Calculations on a primary O recoil in Al₂O₃ (corundum-type, 4-fold Al coordination, 190-atom cell, T = 0 K, launched along [1 -0.64 -0.36 -0.5] at 54° to the vector to a bonded neighbor, aimed to pass 0.7 Å from the O atom 2.6 Å ahead) with r2SCAN molecular dynamics yield a greatest distance of the primary recoil atom from its original site for an initial kinetic energy of 11.9 eV of 1.44 Å, a greatest distance of the primary recoil atom from its original site for an initial kinetic energy of 14.3 eV of 1.60 Å, a greatest distance of the primary recoil atom from its original site for an initial kinetic energy of 17.2 eV of 1.82 Å, a greatest distance of the primary recoil atom from its original site for an initial kinetic energy of 20.6 eV of 2.33 Å, a greatest distance of the primary recoil atom from its original site for an initial kinetic energy of 24.8 eV of 3.58 Å and a greatest distance of the primary recoil atom from its original site for an initial kinetic energy of 29.7 eV of 3.75 Å.

Calculations on a primary Si recoil in Si (Fd-3m) (4 Si nearest neighbours, 144-atom supercell at 0 K, initial velocity ~3° from [311] and 32° from the vector to one of those neighbours, aimed to miss the Si atom 2.0 Å ahead by 1.2 Å) with r2SCAN molecular dynamics yield a greatest distance of the primary recoil atom from its original site for an initial kinetic energy of 6.91 eV of 1.12 Å, a greatest distance of the primary recoil atom from its original site for an initial kinetic energy of 9.95 eV of 1.67 Å, a greatest distance of the primary recoil atom from its original site for an initial kinetic energy of 10.9 eV of 2.04 Å, a greatest distance of the primary recoil atom from its original site for an initial kinetic energy of 11.9 eV of 2.65 Å, a greatest distance of the primary recoil atom from its original site for an initial kinetic energy of 14.3 eV of 3.15 Å and a greatest distance of the primary recoil atom from its original site for an initial kinetic energy of 17.2 eV of 3.49 Å.

Calculations on a recoiling Al atom in AlN (P63mc) (wurtzite structure, bonded to 4 N, 192-atom cell at 0 K, kicked along [0.78 0.11 -0.89 -1], 52° from pointing at a bonded neighbour, on a line that passes 1.0 Å from the Al atom 4.2 Å ahead) with r2SCAN molecular dynamics yield a greatest distance of the primary recoil atom from its original site for an initial kinetic energy of 11.9 eV of 1.69 Å, a greatest distance of the primary recoil atom from its original site for an initial kinetic energy of 14.3 eV of 2.06 Å, a greatest distance of the primary recoil atom from its original site for an initial kinetic energy of 17.2 eV of 2.47 Å, a greatest distance of the primary recoil atom from its original site for an initial kinetic energy of 20.6 eV of 2.78 Å, a greatest distance of the primary recoil atom from its original site for an initial kinetic energy of 24.8 eV of 3.02 Å and a greatest distance of the primary recoil atom from its original site for an initial kinetic energy of 29.7 eV of 3.22 Å.

With r2SCAN molecular dynamics, we obtain for a primary Si recoil in Si₃N₄ (β-Si₃N₄ type, site 4-fold coordinated by N, 182-atom simulation cell at 0 K, initial velocity ≈3° from antiparallel to one atom-to-neighbor bond vector, 68° from head-on with a bonded atom and 87° from the c-axis, N lying 4.8 Å along the initial line of flight and 1.4 Å off it) a greatest distance of the primary recoil atom from its original site for an initial kinetic energy of 35.7 eV of 4.70 Å, a greatest distance of the primary recoil atom from its original site for an initial kinetic energy of 39.1 eV of 6.02 Å and a greatest distance of the primary recoil atom from its original site for an initial kinetic energy of 42.8 eV of 6.06 Å.

Calculations on a primary O recoil in HfO₂ (monoclinic baddeleyite structure, axes a < b < c, β = 99°, bonded to 4 Hf, 192-atom cell at 0 K, kicked along [-1 0.34 0.28], 20° from pointing at a bonded neighbour, on a line that passes 0.7 Å from the Hf atom 2.0 Å ahead) with r2SCAN molecular dynamics yield a greatest distance of the primary recoil atom from its original site for an initial kinetic energy of 11.9 eV of 0.85 Å, a greatest distance of the primary recoil atom from its original site for an initial kinetic energy of 20.6 eV of 1.09 Å and a greatest distance of the primary recoil atom from its original site for an initial kinetic energy of 24.8 eV of 1.40 Å.

With r2SCAN molecular dynamics, we obtain for a recoiling Mg atom in MgO (Fm-3m) (bonded to 6 O, 184-atom cell at 0 K, kicked about 3° off [211], 37° from pointing at a bonded neighbour, on a line that passes 1.1 Å from the O atom 3.5 Å ahead) a greatest distance of the primary recoil atom from its original site for an initial kinetic energy of 35.7 eV of 2.53 Å, a greatest distance of the primary recoil atom from its original site for an initial kinetic energy of 42.8 eV of 2.79 Å, a greatest distance of the primary recoil atom from its original site for an initial kinetic energy of 51.4 eV of 3.28 Å, a greatest distance of the primary recoil atom from its original site for an initial kinetic energy of 56.3 eV of 3.59 Å and a greatest distance of the primary recoil atom from its original site for an initial kinetic energy of 61.6 eV of 3.87 Å.

With r2SCAN molecular dynamics, we obtain for a primary Ge recoil in SiGe (F-43m) (4 Si nearest neighbours, 144-atom supercell at 0 K, initial velocity ~3° from [111] and 68° from the vector to one of those neighbours, aimed to miss the Si atom 4.1 Å ahead by 2.1 Å) a greatest distance of the primary recoil atom from its original site for an initial kinetic energy of 6.91 eV of 2.23 Å, a greatest distance of the primary recoil atom from its original site for an initial kinetic energy of 8.29 eV of 2.59 Å, a greatest distance of the primary recoil atom from its original site for an initial kinetic energy of 9.95 eV of 3.13 Å, a greatest distance of the primary recoil atom from its original site for an initial kinetic energy of 11.9 eV of 5.22 Å, a greatest distance of the primary recoil atom from its original site for an initial kinetic energy of 13.1 eV of 5.35 Å and a greatest distance of the primary recoil atom from its original site for an initial kinetic energy of 14.3 eV of 5.50 Å.

With r2SCAN molecular dynamics, we obtain for a primary C recoil in SiC (F-43m) (4 Si nearest neighbours, 184-atom supercell at 0 K, initial velocity ~3° from [-1-1-1] and 3° from the vector to one of those neighbours, aimed to miss the Si atom 1.9 Å ahead by 0.1 Å) a greatest distance of the primary recoil atom from its original site for an initial kinetic energy of 11.9 eV of 1.04 Å, a greatest distance of the primary recoil atom from its original site for an initial kinetic energy of 14.3 eV of 1.15 Å, a greatest distance of the primary recoil atom from its original site for an initial kinetic energy of 17.2 eV of 1.26 Å, a greatest distance of the primary recoil atom from its original site for an initial kinetic energy of 20.6 eV of 1.37 Å, a greatest distance of the primary recoil atom from its original site for an initial kinetic energy of 24.8 eV of 1.49 Å and a greatest distance of the primary recoil atom from its original site for an initial kinetic energy of 29.7 eV of 1.61 Å.